Computed values

Calculations on Ba(BrO3)2·H2O (C2/c, no. 15) with evGW0 from r2SCAN yield a minimum direct band gap (evGW0) of 8.11 eV.
With evGW0 from r2SCAN, we obtain for SrCaO2 (R-3m) a minimum direct band gap (evGW0) of 6.47 eV.